Calculated properties

crystal, symmetry, case, method, remark, result
SnGeS4, I41/a, "two-dimensional (2D) nanosheet, number of layers: 2", rev-vdW-DF2, doubtful, hole mass (harmonic mean over directions) 0.807 m_e
ZnCdO2 (11-20) surface, P3m1, thickness t = 5.2 Å, PBE, -, electron affinity 4.66 eV
CoCuAl2, Cmmm, "Ni substituting for Cu (next to 6 Al and 4 Co), 1 in 9", PET-OMat-S (machine-learned potential), -, substitution energy -0.69 eV
CrMoS4, P-6m2, "neutral sulfur vacancy (next to 3 Cr), supercell size: 24 atoms", rVV10, doubtful, mean outward shift of the defect site's first shell of neighbours 0.155 Å; largest shift of a host atom 0.290 Å